Relaxed structures from a DFT study of N on O's site next to Y on Zr's site in ZrO2 (P21/c); at a 3-fold site of O

They can include metastable forms, forms that only their symmetry keeps from distorting, and reference structures, such as a clean host or a free molecule. Many lattices were held, and may come from another functional. Learned potentials proposed many of the starting structures, and made any amorphous part.

A supercell with the defect (1 N, 47 O, 1 Y and 23 Zr atoms, charge +1, net moment 1 μB), relaxed in r2SCAN:
72
Lattice="-6.0151 5.2249 5.2704 -6.0151 -5.2249 5.2704 3.43 0 10.5114" pbc="T T T"
O -3.395 1.004 3.404
Zr -1.803 -0.226 3.744
Zr -4.692 -2.849 4.169
Zr -4.681 2.395 4.211
O -3.003 -1.702 4.499
O -1.094 1.282 5.137
O -5.79 -1.283 5.392
O -0.627 -1.285 5.352
O -5.794 3.961 5.437
O -3.854 1.631 6.041
O -3.885 -3.629 6.081
Zr -2.106 2.733 6.333
Zr -2.203 -2.39 6.357
Zr -5.198 -4.998 6.814
Zr -5.106 0.188 6.789
Zr 0.078 0.204 6.783
O -3.413 -0.947 7.107
O -3.673 3.895 7.551
O -6.665 -3.904 7.771
O -6.725 1.301 7.767
O -1.531 1.324 7.774
O -6.238 -1.369 8.01
O -1.046 -1.342 7.992
O -6.299 3.863 8.015
O -4.312 -4.385 8.718
O -4.383 0.845 8.689
O -9.48 0.941 8.668
O 0.804 0.907 8.689
N -3.817 3.491 8.874
Zr -7.821 -0.261 9.014
Zr -2.617 -0.227 8.993
Zr 2.533 -0.195 8.968
Zr -5.696 2.304 9.341
Zr -5.497 -2.826 9.417
O -3.792 -1.745 9.711
O -9.082 -1.559 9.979
O -7.215 1.225 10.399
O -1.931 1.241 10.363
O -6.611 -1.296 10.612
O -1.47 -1.265 10.639
O -4.874 1.763 11.176
O -4.8 -3.443 11.343
O 0.364 1.727 11.286
Zr -3.05 -2.373 11.641
Y -3.019 2.756 11.685
Zr -5.935 0.234 11.997
Zr -0.809 0.224 12.045
O -4.217 -0.831 12.321
O -4.228 4.445 12.299
O 0.859 -0.912 12.36
O -2.395 -3.876 13.04
O -7.532 1.346 13.024
O -2.325 1.274 13.127
O -7.096 -1.32 13.193
O -1.916 -1.358 13.285
O -1.87 3.919 13.35
O -5.192 0.931 13.896
Zr -3.479 -0.206 14.261
Zr -8.468 -0.058 14.293
Zr -6.413 -2.826 14.666
Zr -6.361 2.438 14.681
O -4.707 -1.691 14.984
O -4.662 3.512 14.968
O -2.835 -3.952 15.674
O -7.952 1.344 15.701
O -2.813 1.279 15.688
O -7.519 -1.202 15.833
O -5.612 1.68 16.55
Zr -3.946 -2.389 16.875
Zr -3.942 2.826 16.884
Zr -6.844 0.224 17.336
O -5.183 -0.967 17.679

A supercell with the defect (1 N, 47 O, 1 Y and 23 Zr atoms, charge +1, net moment 1 μB), relaxed in HSE06:
72
Lattice="-6.0151 5.2249 5.2704 -6.0151 -5.2249 5.2704 3.43 0 10.5114" pbc="T T T"
O -3.393 1.003 3.396
Zr -1.806 -0.229 3.745
Zr -4.686 -2.851 4.171
Zr -4.675 2.392 4.212
O -3.01 -1.693 4.514
O -1.085 1.285 5.136
O -5.802 -1.282 5.397
O -0.636 -1.287 5.359
O -5.801 3.964 5.443
O -3.847 1.623 6.028
O -3.882 -3.635 6.06
Zr -2.106 2.727 6.33
Zr -2.206 -2.389 6.355
Zr -5.203 -4.985 6.811
Zr -5.1 0.188 6.789
Zr 0.082 0.207 6.79
O -3.42 -0.962 7.123
O -3.673 3.904 7.558
O -6.661 -3.902 7.767
O -6.713 1.302 7.763
O -1.519 1.324 7.77
O -6.25 -1.365 8.016
O -1.058 -1.341 8.002
O -6.308 3.865 8.019
O -4.301 -4.356 8.686
O -9.475 0.948 8.655
O -4.374 0.856 8.667
O 0.819 0.936 8.67
N -3.831 3.516 8.864
Zr -7.827 -0.263 9.015
Zr -2.622 -0.227 8.993
Zr 2.531 -0.195 8.966
Zr -5.692 2.297 9.336
Zr -5.492 -2.826 9.42
O -3.806 -1.721 9.734
O -9.075 -1.568 9.977
O -7.203 1.224 10.391
O -1.919 1.241 10.36
O -6.62 -1.3 10.62
O -1.481 -1.266 10.648
O -4.862 1.74 11.154
O -4.779 -3.474 11.315
O 0.374 1.713 11.275
Zr -3.052 -2.372 11.639
Y -3.022 2.749 11.695
Zr -5.93 0.234 11.998
Zr -0.801 0.222 12.049
O -4.233 -0.858 12.348
O -4.249 4.416 12.334
O 0.849 -0.929 12.382
O -2.384 -3.882 13.032
O -7.519 1.343 13.016
O -2.313 1.268 13.124
O -7.107 -1.319 13.2
O -1.931 -1.362 13.292
O -1.882 3.917 13.357
O -5.172 0.958 13.873
Zr -3.481 -0.208 14.261
Zr -8.469 -0.052 14.286
Zr -6.41 -2.826 14.672
Zr -6.351 2.44 14.684
O -4.726 -1.664 15.012
O -4.677 3.538 14.997
O -2.826 -3.946 15.669
O -7.938 1.347 15.689
O -2.801 1.282 15.684
O -7.545 -1.198 15.837
O -5.6 1.666 16.534
Zr -3.953 -2.38 16.876
Zr -3.943 2.829 16.884
Zr -6.84 0.225 17.336
O -5.194 -0.976 17.696

A supercell with the defect (1 N, 47 O, 1 Y and 23 Zr atoms, charge +1, net moment 1 μB), relaxed in PBEsol:
72
Lattice="-6.0151 5.2249 5.2704 -6.0151 -5.2249 5.2704 3.43 0 10.5114" pbc="T T T"
O -3.398 0.995 3.408
Zr -1.802 -0.233 3.745
Zr -4.696 -2.857 4.17
Zr -4.682 2.389 4.212
O -3.007 -1.704 4.5
O -1.09 1.282 5.14
O -5.793 -1.28 5.391
O -0.632 -1.283 5.352
O -5.796 3.965 5.432
O -3.853 1.638 6.045
O -3.889 -3.624 6.075
Zr -2.097 2.734 6.329
Zr -2.203 -2.386 6.354
Zr -5.208 -4.985 6.812
Zr -5.106 0.196 6.791
Zr 0.078 0.209 6.787
O -3.415 -0.946 7.109
O -3.679 3.903 7.547
O -6.67 -3.898 7.774
O -6.721 1.305 7.767
O -1.527 1.321 7.775
O -6.238 -1.366 8.011
O -1.049 -1.346 7.994
O -6.298 3.867 8.01
O -4.308 -4.376 8.705
O -9.479 0.938 8.67
O -4.375 0.852 8.686
O 0.809 0.914 8.685
N -3.826 3.5 8.858
Zr -7.816 -0.265 9.014
Zr -2.611 -0.234 8.993
Zr 2.532 -0.203 8.968
Zr -5.69 2.306 9.339
Zr -5.497 -2.831 9.419
O -3.796 -1.739 9.715
O -9.073 -1.573 9.968
O -7.212 1.224 10.399
O -1.927 1.237 10.367
O -6.61 -1.294 10.614
O -1.472 -1.266 10.641
O -4.867 1.764 11.172
O -4.79 -3.453 11.335
O 0.366 1.726 11.287
Zr -3.046 -2.367 11.64
Y -3.011 2.757 11.689
Zr -5.937 0.244 11.995
Zr -0.807 0.227 12.049
O -4.223 -0.838 12.327
O -4.235 4.432 12.316
O 0.856 -0.916 12.367
O -2.394 -3.876 13.041
O -7.529 1.345 13.022
O -2.323 1.275 13.128
O -7.099 -1.325 13.194
O -1.92 -1.36 13.285
O -1.871 3.917 13.351
O -5.187 0.934 13.892
Zr -3.477 -0.215 14.26
Zr -8.466 -0.067 14.29
Zr -6.419 -2.832 14.668
Zr -6.363 2.428 14.683
O -4.715 -1.687 14.99
O -4.671 3.516 14.979
O -2.838 -3.95 15.675
O -7.949 1.342 15.701
O -2.81 1.279 15.689
O -7.524 -1.203 15.837
O -5.61 1.68 16.55
Zr -3.947 -2.379 16.874
Zr -3.94 2.832 16.882
Zr -6.846 0.23 17.338
O -5.184 -0.962 17.68

A supercell with the defect (1 N, 47 O, 1 Y and 23 Zr atoms, charge +1, net moment 1 μB), relaxed in RPBE:
72
Lattice="-6.0151 5.2249 5.2704 -6.0151 -5.2249 5.2704 3.43 0 10.5114" pbc="T T T"
O -3.398 1.004 3.411
Zr -1.803 -0.227 3.743
Zr -4.695 -2.853 4.172
Zr -4.684 2.394 4.212
O -3.001 -1.708 4.487
O -1.099 1.281 5.135
O -0.619 -1.279 5.346
O -5.781 -1.281 5.391
O -5.787 3.964 5.434
O -3.887 -3.628 6.1
O -3.855 1.634 6.053
Zr -2.096 2.737 6.33
Zr -2.198 -2.385 6.358
Zr -5.202 -4.996 6.817
Zr -5.109 0.192 6.791
Zr 0.083 0.204 6.778
O -3.409 -0.939 7.095
O -3.674 3.885 7.551
O -6.674 -3.899 7.772
O -6.734 1.305 7.768
O -1.54 1.32 7.775
O -6.23 -1.371 8.008
O -1.031 -1.348 7.983
O -6.295 3.863 8.012
O -4.329 -4.411 8.75
O -4.393 0.828 8.719
O -9.484 0.937 8.679
O 0.789 0.874 8.712
N -3.808 3.472 8.876
Zr -7.818 -0.262 9.013
Zr -2.611 -0.232 8.992
Zr 2.536 -0.199 8.967
Zr -5.695 2.309 9.345
Zr -5.496 -2.828 9.416
O -3.772 -1.772 9.686
O -9.083 -1.555 9.977
O -7.225 1.224 10.402
O -1.946 1.24 10.367
O -6.601 -1.288 10.606
O -1.456 -1.264 10.632
O -4.892 1.799 11.206
O 0.353 1.742 11.298
O -4.822 -3.405 11.375
Zr -3.049 -2.368 11.643
Y -3.016 2.761 11.683
Zr -5.937 0.24 11.996
Zr -0.815 0.231 12.042
O 0.866 -0.897 12.337
O -4.192 -0.794 12.286
O -4.2 4.477 12.262
O -2.407 -3.869 13.049
O -7.549 1.344 13.029
O -2.336 1.283 13.13
O -7.084 -1.326 13.187
O -1.903 -1.357 13.283
O -1.858 3.917 13.345
O -5.211 0.9 13.919
Zr -3.476 -0.208 14.26
Zr -8.471 -0.071 14.301
Zr -6.417 -2.831 14.66
Zr -6.366 2.429 14.679
O -4.644 3.48 14.934
O -4.691 -1.718 14.952
O -2.844 -3.956 15.678
O -7.966 1.337 15.713
O -2.821 1.275 15.691
O -7.504 -1.208 15.832
O -5.621 1.692 16.564
Zr -3.945 -2.387 16.872
Zr -3.943 2.829 16.882
Zr -6.85 0.227 17.337
O -5.177 -0.955 17.662
